Simulation summary

Q: What does HSE06-D3(BJ)//r2SCAN+rVV10 with a ωB97M-V cluster correction give for the reaction O-SiH2(NHtBu)* + H → O-SiH(NHtBu)* + H2 (hydrogen abstraction by a radical; following O-H* + SiH2(NHtBu)2 → O-SiH2(NHtBu)* + tBuNH2; the grafted Si is bonded to one O of the surface) on (101) surface of α-cristobalite SiO2 with 4.9 Q³ silanols per nm² (calculated in a cell of 1.63 square nanometers) (remark: not checked against measurements; no saddle was found)?
A: The effective activation barrier E_eff (maximum height of any state above any preceding state, desorption included) is 0.06 eV.